Computed values

When hexagonal titanium ruthenium germanide (TiRuGe) [P63/mmc] is calculated with DFT-PBEsol, the formation energy is -0.59 eV per atom.

We ran PET-OMat-S (machine-learned potential) on tetragonal copper mercury gallium sulfide (CuHg2GaS4) [I-42m] and found that its volume is 22.8 Å³ per atom.

We ran HSE03 on K2BaTa2O7 [I4/mmm] (on the lattice of K2SrTa2O7) and found that its calculated smallest direct gap is 3.589 eV.

When monoclinic Sr4P2ClBr [P2/m] is calculated with GAM, the mean electron effective mass is 0.31 electron masses.

When trigonal magnesium aluminum zirconium oxide (MgAl2ZrO6) [P-3m1] is calculated with r2SCAN+rVV10 (remark: doubtful), the hole mass (harmonic mean over directions) is 2.103 m_e.

We ran r2SCAN+SOC on Cs3K2AgSb2 [R-3m] (-4.5% biaxial strain in the (0001) plane) and found that its calculated smallest direct gap is 1.682 eV.

We ran SevenNet-0+D3(BJ) (machine-learned potential) on cubic Be-Ir-Al compound Be4IrAl [F-43m] and found that its longitudinal speed of sound in a polycrystal is 6.229 km/s, its transverse speed of sound in a polycrystal is 3.250 km/s and its elastic Debye temperature is 515.2 K.

When tetragonal ZnK2GeO4 [I-4] is calculated with DFT-PBEsol, the bulk modulus is 61 GPa.